hybrid DFT (HSE06) gives MgLu2Al7 [P-4m2] (remark: doubtful: it includes the strain energy of another functional's geometry) a formation energy of -0.19 eV/atom.

MACE-MPA-0 (machine-learned potential) predicts that MnCo4 [I4/m] has a formation energy of 0.03 eV/atom.

hybrid DFT (HSE06) predicts that Cd2AuAg [Fm-3m] (remark: doubtful: it includes the strain energy of another functional's geometry) has a formation energy of -0.17 eV/atom.

hybrid DFT (HSE06) gives RbCd4P2As [P4/mmm] a formation energy of -0.26 eV/atom.

PET-OMat-S (machine-learned potential) predicts that Y2RhNi [P4/mmm] has a formation energy of -0.61 eV/atom.

SevenNet-l3i5 (machine-learned potential) gives Nb4V2C3 [P31m] a formation energy of -0.41 eV/atom.

WC predicts that Pt2MgGa [P4/mmm] has a formation energy of -0.73 eV/atom.

DFT (r2SCAN) predicts that In3Al2N5 [Imm2] has a formation energy of -0.65 eV/atom.

DFT (LDA) gives Mg4ZnSe5 [R-3m] (remark: doubtful: it includes the strain energy of another functional's geometry) a formation energy of -1.10 eV/atom.

optB88-vdW gives Sc3CoAl3Ga2 [P-62m] a formation energy of -0.68 eV/atom.

mBEEF gives V2IrC [R-3m] (remark: doubtful: it includes the strain energy of another functional's geometry) a formation energy of -0.55 eV/atom.

rSCAN predicts that SiC [I2_12_12_1] (remark: doubtful: it includes the strain energy of another functional's geometry) has a formation energy of 0.60 eV/atom. In the lab, SiC (phase not stated) shows a formation enthalpy of -65.3 kJ/mol (298 K).

hybrid DFT (HSE06) predicts that BaCa3Pd [Pm-3m] (remark: doubtful: it includes the strain energy of another functional's geometry) has a formation energy of -0.35 eV/atom.

MS-PBEl predicts that Ag2CdSiS4 [Pmn2_1] (remark: doubtful: it includes the strain energy of another functional's geometry) has a formation energy of -0.40 eV/atom.

DFT (LDA) gives Hg2Zn2SSe3 [R3m] a formation energy of -0.44 eV/atom.

DFT (r2SCAN) gives BaLuCuSe3 [Cmcm] a formation energy of -1.80 eV/atom.

DFT (LDA) gives B7AlN4P4 [P3m1] (remark: doubtful: it includes the strain energy of another functional's geometry) a formation energy of -0.61 eV/atom.

hybrid DFT (HSE06) gives TiCu3In4 [P4/mmm] a formation energy of -0.01 eV/atom.

DFT-PBEsol predicts that Ni2AgGe [P4/mmm] has a formation energy of -0.02 eV/atom.

optB88-vdW gives Ta3NbMo2 [P4/mmm] a formation energy of -0.13 eV/atom.

hybrid DFT (HSE06) predicts that T′-La2PdO4 [I4/mmm] has a formation energy of -2.70 eV/atom.

GAM gives CaCu2Ga3 [P6/mmm] a formation energy of -0.23 eV/atom.

DFT-PBEsol predicts that NbCu4 [I4/m] has a formation energy of 0.11 eV/atom.

SevenNet-l3i5 (machine-learned potential) predicts that IrRuGe [P-62m] has a formation energy of -0.09 eV/atom.